First-principles data

At the r2SCAN, with independent particles level, cubic Sc$_2$Ir (space group Fd$\bar{3}$m, #227) shows a film extinction coefficient at 365 nm of 2.75 and an index of refraction of the film at 365 nm of 2.70.
At the r2SCAN, with independent particles level, hexagonal Ba$_2$Mg$_6$Pb$_3$ (space group P$\bar{6}$2m, #189) shows a film extinction coefficient at 365 nm of 3.12 and an index of refraction of the film at 365 nm of 1.76.